Calculated properties

Al2O3 on As-terminated GaAs(001), As atom (bonded to 1 Al at 2.33 Å and 2 Ga at 2.38 to 2.41 Å; 3.8 Å from the defect's centre; 1.1 Å into the GaAs from the interface) at an As dangling bond (backed by two Ga) (charge -1; 0.5 Å into the GaAs from the interface) in a stack; HSE06 ΔSCF (remark: atoms' shifts narrowly missed their lab check; one small model of the interface); As 3d core-level shift relative to the mean binding energy inside defect-free GaAs: -1.03 eV
gallium arsenide (GaAs), C<sub>As</sub>–Ga<sub>As</sub> pair, charge -1, atom: As with 4 Ga at 2.45 to 2.51 Å, 3.9 Å from the defect; HSE06 ΔSCF on r2SCAN geometries (remark: such values missed their lab check; one k-point can split like atoms by about 0.3 eV); As 3d XPS chemical shift relative to the defect-free host: -0.39 eV
gallium nitride (GaN), As<sub>N</sub>–Li<sub>Ga</sub> pair, charge -2, atom: As with 1 Li at 2.26 Å and 3 Ga at 2.26 Å, part of the defect; HSE06 ΔSCF on r2SCAN geometries (remark: such values missed their lab check); As 3d core-level binding energy shift relative to substitutional As on the Ga site in charge state +2: -6.57 eV